Computed values

When K2NiF4-type Ba<sub>2</sub>ZrS<sub>4</sub> is calculated with PET-OMat-S (machine-learned potential), the average volume per atom is 28.3 Å³/atom.

When orthorhombic SnAsGe<sub>2</sub> in Pmm2, #25 is calculated with PET-OMat-S (machine-learned potential), the Voigt–Reuss–Hill shear modulus is 26.59 GPa, the Young's modulus (Voigt–Reuss–Hill average) is 69.78 GPa, the Hill-averaged Poisson ratio is 0.312, the polycrystalline longitudinal sound velocity is 3.906 km s⁻¹, the v<sub>t</sub> (polycrystal) is 2.042 km s⁻¹ and the elastic-constant Debye temperature T<sub>D</sub> is 242.5 K.

When orthorhombic dipotassium trisulfide (K<sub>2</sub>S<sub>3</sub>) in Cmc2<sub>1</sub>, #36 is calculated with DFT-PBEsol, the static relative permittivity is 7.7.

When rhombohedral indium(II) selenide (+0.75% [11-20] uniaxial strain) is calculated with PBE+D3(BJ), the average strain perpendicular to the loading direction is -0.211 %.